Calculated properties

| Formula | Symmetry | Method | Result |
|---|---|---|---|
| C13H10ClNO | P-1, #2 | r2SCAN+rVV10 | 2p orbital population per C atom (occupied states) 2.8; occupied C 2p band center relative to the valence band maximum -4.79 eV; 1s orbital population per H atom (occupied states) 0.7; occupied H 1s band center relative to the valence band maximum -5.95 eV; 2p orbital population per O atom (occupied states) 4.7; occupied O 2p band center relative to the valence band maximum -3.15 eV |
| K3BaPu2O9 | Cm, #8 | DFT (r2SCAN) | net magnetic moment μ 0.07 μ_B/atom |
| Ba3LaPa2N6 | C2/m, #12 | DFT (r2SCAN) | volume 18.9 Å3/atom |
| Ti(IO3)4 | P-1 | DFT (r2SCAN) | elastic constant C45 8.6 GPa; elastic constant C46 8.8 GPa; elastic constant C56 -7.5 GPa |
| InAlF4 | C2/m, #12 | r2SCAN+rVV10 | mdh* 2.0 m_e; VB effective density of states at room temperature 6.9e+19 cm⁻³; energy separation between the two highest valence bands 2.99 eV |
| Ag2MgAsS4 | I-4, #82 | DFT (r2SCAN) | magnetisation μ0M 0.049 T; P(EF) 30 % |
| green phase BaTm2CuO5 | - | r2SCAN+U | formation energy -3.15 eV per atom |
| Hf6ZnAl | P4/mmm, #123 | DFT (r2SCAN) | electric field gradient Vzz at Zn 0.34 ×10²¹ V/m²; Zn quadrupolar asymmetry parameter ηQ 0.00; modulus of the zinc nuclear quadrupole coupling e²Qq/h 1.00 MHz; highest Zn NQR frequency 0.300 MHz; electric field gradient Vzz at Al -0.08 ×10²¹ V/m²; Al quadrupolar asymmetry parameter ηQ 0.00 |